DFT results

Na₂H₄NiSe₂O₁₀ (space group P1̄), Cl_O (site 4 of 5), 1/20 substitution by r²SCAN => ΔE_sub 1.7 eV